crystal, space group, system, functional, result, experiment
Mg6Sn2Ge, #164, -, r2SCAN meta-GGA, density 3.46 g/cm^3; formation energy with respect to competing phases 14 meV per atom; E_coh per atom 2.57 eV per atom, -
SrCaGe, #62, -, r2SCAN+rVV10, density 3.68 g/cm^3; formation energy with respect to competing phases -32 meV per atom; E_coh per atom 3.48 eV per atom, -
KLi3Fe(C2O4)3, R-3c, -, r2SCAN+U, density 2.24 g/cm^3; formation energy with respect to competing phases 61 meV per atom, -
Rh2ZnGe, #225, -, r2SCAN meta-GGA, density 10.59 g/cm^3; formation energy with respect to competing phases 49 meV per atom; E_coh per atom 4.56 eV per atom; density of states at the Fermi energy 0.35 per eV per atom, -
Ruddlesden-Popper La2CoO4, #139, -, r2SCAN+U, density 6.94 g/cm^3; formation energy with respect to competing phases 26 meV per atom, -
SrAu3Zn2, Cmcm, -, r2SCAN meta-GGA, density 10.73 g/cm^3; formation energy with respect to competing phases 6 meV per atom; E_coh per atom 3.05 eV per atom; density of states at the Fermi energy 0.30 per eV per atom, -
Ho5Tl3, #193, -, r2SCAN meta-GGA, density 10.52 g/cm^3; formation energy with respect to competing phases 10 meV per atom; density of states at the Fermi energy 1.03 per eV per atom, -
CuAlGeSe4, #82, -, r2SCAN meta-GGA, density 4.86 g/cm^3; formation energy with respect to competing phases -5 meV per atom; E_coh per atom 3.64 eV per atom, CuAlGeSe4 (tetragonal): density = 4.75 g/cm³
layered perovskite Sr2RuO4, -, no spin, r2SCAN meta-GGA, density 5.96 g/cm^3; E_coh per atom 5.36 eV per atom; density of states at the Fermi energy 0.505 per eV per atom, "Sr2RuO4 (K2NiF4 type, I4/mmm): density = 5.911 g/cm³"
SrCrF4, #140, -, r2SCAN meta-GGA, density 4.07 g/cm^3; formation energy with respect to competing phases 14 meV per atom; E_coh per atom 4.97 eV per atom, "SrCrF4 (I-4c2): density = 4.07 g/cm³ (X-ray density, X-ray diffraction)"
PbMn15O4F24, #8, -, r2SCAN+U, density 4.72 g/cm^3; formation energy with respect to competing phases 20 meV per atom, -
K2Ni3F8, #12, -, r2SCAN+U, density 3.50 g/cm^3; formation energy with respect to competing phases 59 meV per atom, -
Li2PoBr6, P-31m, -, r2SCAN+rVV10, density 4.62 g/cm^3; formation energy with respect to competing phases -27 meV per atom; E_coh per atom 2.69 eV per atom, -
Ruddlesden-Popper Ca4Mn3O10, -, -, r2SCAN+U, density 4.37 g/cm^3; formation energy with respect to competing phases 7 meV per atom, -
La2BiTe, #141, -, r2SCAN meta-GGA, density 7.17 g/cm^3; formation energy with respect to competing phases -5 meV per atom; E_coh per atom 4.70 eV per atom; density of states at the Fermi energy 0.48 per eV per atom, -
ordered Mg0.2Zn0.8O, #36, -, r2SCAN meta-GGA, density 5.13 g/cm^3; formation energy with respect to competing phases 20 meV per atom; E_coh per atom 4.04 eV per atom, -